First-principles data

- intermetallic Ir<sub>2</sub>RhAl<sub>8</sub>, (001) film, thickness ≈ 11 Å, indices referred to the ordered cell, Ti substituted for the outermost Al: HSEsol (remark: doubtful) workfunction 4.61 eV
- intermetallic Ta<sub>2</sub>Mo<sub>3</sub> (space group R-3m, #166), (0001) slab, d<sub>slab</sub> = 9.3 Å: DFT-r2SCAN workfunction 3.78 eV